First-principles data

GaP (F-43m), S on P's site at the intrinsic stacking fault on (111), charge +1 / PBEsol on rescaled r2SCAN geometries (VASP) (remark: not checked against measurements; uncertain by about 0.005 eV from the potential step across the fault) / dopant segregation energy at the site closest to the fault plane, taken from the side of the polar fault with the lower dopant energy, negative values meaning segregation is favored: -0.012 eV
amorphous HfO2 with 6.7 OH per nm², carrying the product of O-H* + RuO4 → O-RuO3(OH)*, reaction RuO3(OH)* + H2 → RuHO2(OH)2*, surface cell area 1.19 nm² / HSE06-D3(BJ)//r2SCAN+rVV10 (remark: not checked against measurements; its electronic state is in doubt; one patch of a glass that a learned potential made; other bonds change too) / activation energy from the adsorbed state: 1.58 eV / ΔE‡ relative to the separated reactants: 1.42 eV / adsorbed-product state energy with respect to the isolated reactants: -0.78 eV
antipolar o-Hf0.5Zr0.5O2 (Pbca) with Ge substituted at 6.25% of the cation sites, epitaxial constraint: polar phase (001), biaxial strain -1%, orientation of lowest energy for this phase, 1 SQS, Hf15Zr15Ge2O64 / r2SCAN+rVV10 / Q_Bader(Ge), mean: 2.50 e / Q_Bader(Hf), mean: 2.73 e / Q_Bader(Zr), mean: 2.69 e / Q_Bader(O), mean: -1.35 e
rutile-type TiO2 incorporating 3 Sc on the Ti sublattice and 1 Sc in the interstices per 16 formula units, lowest-energy configuration found, relaxed to zero stress, space group P1, parent rutile axes with a ≤ b / PBEsol on r2SCAN+rVV10 geometries (remark: not checked against measurements; the rutile cell can't hold a distortion that may lower it) / mean Born effective charge Z*_aa of Ti: 5.19 e / mean Born charge of titanium in the b direction: 5.16 e / Born effective charge along c averaged over all Ti ions: 6.57 e / mean Born effective charge Z*_aa of Sc: 4.43 e / mean Born charge of scandium in the b direction: 4.27 e / Born effective charge along c averaged over all Sc ions: 4.84 e